## tetragonal CaS3Sn2 (I4/mmm)
r2SCAN results
spectral reflectance at 589 nm: 44.27 %
refractive index n (λ = 589 nm): 4.009
optical constant k at λ = 589 nm: 1.920
refractive index n (λ = 193 nm): 1.546
optical constant k at λ = 193 nm: 2.025

## tetragonal S3Sn2Sr (I4/mmm), lattice fixed to that of CaSn2S3
PBEsol results
spectral reflectance at 589 nm: 48.26 %
refractive index n (λ = 589 nm): 3.802
optical constant k at λ = 589 nm: 2.516
refractive index n (λ = 193 nm): 1.714
optical constant k at λ = 193 nm: 1.923

## hexagonal tin diselenide (P63/mmc)
rVV10 results
spectral reflectance at 589 nm: 37.72 %
refractive index n (λ = 589 nm): 2.059
refractive index n (λ = 193 nm): 0.814
optical constant k at λ = 193 nm: 1.839
lab value: SnSe2 (P-3m1): refractive index 3.26 (in the basal plane)

## tetragonal ordered Mg0.25Zn0.75O (I4/mmm)
HSE06+BSE results
spectral reflectance at 589 nm: 12.60 %
refractive index n (λ = 589 nm): 2.101

## rhombohedral CaNbO3 (R-3c)
r2SCAN results
remark: doubtful: two programs disagree under PBEsol
spectral reflectance at 589 nm: 14.40 %
refractive index n (λ = 589 nm): 0.596
optical constant k at λ = 589 nm: 0.488

## tetragonal lithium peroxide (P42/mnm)
PBEsol results
spectral reflectance at 589 nm: 6.639 %
refractive index n (λ = 589 nm): 1.694
optical constant k at λ = 589 nm: 0.000
refractive index n (λ = 193 nm): 2.121
optical constant k at λ = 193 nm: 0.074

## tetragonal BiCaMg2N (P4/mmm), lattice fixed to that of CaMg2NSb
PBEsol results
spectral reflectance at 589 nm: 40.76 %
refractive index n (λ = 589 nm): 4.125
optical constant k at λ = 589 nm: 1.260
refractive index n (λ = 193 nm): 1.338
optical constant k at λ = 193 nm: 2.056

## orthorhombic Be4OTe3 (Amm2)
TM results
spectral reflectance at 589 nm: 24.64 %
refractive index n (λ = 589 nm): 2.955
optical constant k at λ = 589 nm: 0.203
refractive index n (λ = 193 nm): 1.977
optical constant k at λ = 193 nm: 2.575